Simulation summary

When tetragonal Ni₄Si₈H [P4mm] (spin-paired calculation) is calculated with DFT (r2SCAN), the mean atomic volume is 12.3 A^3/atom. We ran DFT (r2SCAN) on tetragonal Ni-Os-Ir compound NiOsIr₂ [I4/mmm] and found that its mean atomic volume is 13.3 A^3/atom. We ran DFT (r2SCAN) on hexagonal Ti₄Ge₂N₃ [P6₃/mmc] and found that its mean atomic volume is 11.9 A^3/atom. We ran DFT (r2SCAN) on orthorhombic SrCuPS₄ [Ama2] and found that its mean atomic volume is 22.3 A^3/atom.